Calculated properties

formula & space group & case & theory & calculated band gap [eV] \\
\hline
Mg3SeTe2 & P3m1, #156 & (0001) plane strained biaxially by -1% & LDA & 1.62 \\
Al4CuRh & I422, #97 & +3.6% [001] uniaxial strain, lateral dimensions fixed & PBEsol & 0.00 \\